Crystal & Space group & System & Method & Result \\
\hline
Ba2Al & I4/mmm & Pb substituting for Al, 1 in 9 & optB88-vdW & density of states N(E) averaged over approximately E_F ± 0.4 eV 0.876 states/eV per atom \\
Ta6WC7 & P-1, No. 2 & - & r²SCAN+D3(BJ) & density of states N(E) averaged over approximately E_F ± 0.4 eV 0.329 states/eV per atom \\
ScAgCuAl & F-43m, No. 216 & point defect Ag_Al^{0}, 32-atom simulation cell & PBEsol & density of states N(E) averaged over approximately E_F ± 0.4 eV 0.439 states/eV per atom \\
YFeCo3B & P6/mmm, No. 191 & point defect C_B, 1/6 substitution & HSEsol & density of states N(E) averaged over approximately E_F ± 0.4 eV 0.271 states/eV per atom; spin polarization ratio near the Fermi energy -9.47 %; cell spin magnetic moment 36.94 Bohr magnetons; largest atomic spin magnetic moment 3.083 Bohr magnetons \\
Pt4S2Se3Te3 & Pm, No. 6 & point defect Se_Te^{0} (site 3 of 3), 24-atom simulation cell & rev-vdW-DF2 & density of states N(E) averaged over approximately E_F ± 0.4 eV 0.288 states/eV per atom \\
LaPt6Ge3Si & P-6m2, No. 187 & point defect Vac_Pt^{0} (4-fold site), 33-atom simulation cell & PBEsol & density of states N(E) averaged over approximately E_F ± 0.4 eV 0.397 states/eV per atom \\
W2Mo2Si6GeC9 & R3m, No. 160 & intermediate defect pair & PBEsol & density of states N(E) averaged over approximately E_F ± 0.4 eV 0.356 states/eV per atom \\
CaPdGe2 & Cmcm, No. 63 & - & SOGGA & density of states N(E) averaged over approximately E_F ± 0.4 eV 0.337 states/eV per atom \\